Calculated properties

InGa3P4 in P3m1, (11-20) surface, 7.9 Å film; HSE06@PBE; calculated band gap 2.39 eV
GeSi₃ in Cm, Ga-on-Si substitution (site 6 of 9), 1 in 18; PBEsol; lattice constant a 20.29 Å; lattice constant b 3.880 Å; lattice constant c 6.697 Å; mean distance from the doped site to its 4 nearest neighbours 2.396 Å; change in volume per atom 0.493 %
AlGaP2 in P-4m2; PBEsol+D3(BJ); volume 20.1 Å³/atom
WTiRu₂O₈ in Cmm2; PBE; density of states within about 0.4 eV of the Fermi level 0.382 states/eV per atom; shear modulus (Hill average) 106.5 GPa; Young's modulus (Hill average) 278.3 GPa